Simulation summary

The reaction Ga(CH3)3(g) → Ga(CH3)2* + CH3* (dissociative adsorption; Ga(CH3)2 goes to the P atom and CH3 to the In atom) at two bonded surface atoms (bare In and bare P) on clean cation-polar (A) InP(111)-2×2 surface (1.80 nm² cell) was studied in r2SCAN+rVV10, where its length of the newly formed Ga-P bond in the product equals 2.43 Å and its length of the newly formed C-In bond in the product equals 2.18 Å.